Computed values

With SCAN, we obtain for As4Se3SBr4 [Cm] an effective mass of electrons of 0.46 mₑ.
Calculations on K4ZnSb2 [R-3m] with vdW-DF2 yield an effective mass of electrons of 0.20 mₑ.
Calculations on Rb2ZnGeS4 [I-42m] with optB86b-vdW yield an effective mass of electrons of 0.66 mₑ.
With r2SCAN, we obtain for CdZnAlIn3O8 [R3m] an effective mass of electrons of 0.24 mₑ.
With PBEsol, we obtain for CsRbLiBi [P2_1/m] an effective mass of electrons of 0.13 mₑ.
Calculations on AlVO4 [P2/c] with HLE17 yield an effective mass of electrons of 2.06 mₑ.
Calculations on KTlInTaSe4 [I222] with N12 yield an effective mass of electrons of 1.10 mₑ.
Calculations on AgAl2Te3I [Cm] with OFR2 (remark: doubtful) yield an effective mass of electrons of 0.30 mₑ.
With r2SCAN+D3(BJ)-ATM, we obtain for MgAg2TiS4 [I-4] (remark: doubtful) an effective mass of electrons of 1.23 mₑ.
Calculations on NaLaTe2 [R-3m] with r2SCAN yield an effective mass of electrons of 0.52 mₑ.
With PBEsol, we obtain for NaAgS [Cmme] an effective mass of electrons of 0.37 mₑ.
With r2SCAN, we obtain for KNa2TlBr2Cl2 [P2/m] an effective mass of electrons of 0.76 mₑ.
With PBEsol, we obtain for ordered Sr0.25Ca0.75O2 [P2] an effective mass of electrons of 1.22 mₑ.
With rev-vdW-DF2, we obtain for InAlPSb [P222_1] (remark: doubtful: the gap is so narrow that the bands may be inverted) an effective mass of electrons of 0.06 mₑ.
With r2SCAN, we obtain for Cd5ZnS4Se2 [Cm] an effective mass of electrons of 0.14 mₑ.
With TASK, we obtain for Sr2AuO2Br [R-3m] an effective mass of electrons of 0.68 mₑ.